First-principles data

Q: What does DFT (r2SCAN) give for Ca2Ir4Ge3Sb in P-4m2?
A: The elastic constant (C11) is 181 GPa, the elastic constant (C12) is 121 GPa, the elastic constant (C13) is 120 GPa, the elastic constant (C33) is 205 GPa, the elastic constant (C44) is 44.7 GPa and the elastic constant (C66) is 57.9 GPa.

Task: estimate the DFT (r2SCAN) result for monoclinic Cu3Ti2Nb2O12 in #12.
Answer: elastic constant (C46) 0.1 GPa

Task: estimate the DFT (r2SCAN) result for orthorhombic HfCo in #71.
Answer: plasma frequency 3.21 eV, rms Fermi velocity 3.48 ×10⁵ m/s, resistivity times mean free path 18.0 ×10⁻¹⁶ Ω m², lowest plasma frequency 1.93 eV, highest plasma frequency 3.79 eV and resistivity times mean free path along best axis 13.0 ×10⁻¹⁶ Ω m²

Q: What does DFT (r2SCAN) give for tetragonal PtZnGa in #129?
A: The states at the Fermi level is 0.37 per eV per atom.

Q: What does DFT (r2SCAN) give for orthorhombic PtGeTe in #29?
A: The mean Bader charge (Pt) is -0.66 e, the mean Bader charge (Ge) is 0.62 e and the mean Bader charge (Te) is 0.05 e.

Q: What does DFT (r2SCAN) give for tetragonal Ti2MnCu in #123?
A: The absorption of a small sphere in water (400 to 700 nm) is 17 μm²/μm³ and the absorption of a small sphere in water (700 to 1350 nm) is 5.8 μm²/μm³.

Task: estimate the r2SCAN+U shifted to the HSE06 gap result for triclinic MgNb4VO12 in #1.
Answer: refractive index at 589 nm (at 48° from c) 2.03, refractive index at 589 nm (at 22° from a) 2.10 and refractive index at 589 nm (at 39° from b) 2.26

Q: What does r2SCAN+rVV10 give for orthorhombic InBi5 in #65?
A: The mean Bader charge (In) is 0.25 e and the mean Bader charge (Bi) is -0.05 e.